Sn2SiC in P3m1 (+2% uniaxial strain along [0001]) was studied in DFT-HSE06, where its calculated band gap equals 0.0 eV.

Within vdW-DF2, MgGa2Se3Te in P1 (-0.75% uniaxial strain along [010]) is found to have an energy relative to the unstrained cell of 0.147 meV/atom and a uniaxial stress, positive in tension of -0.217 GPa.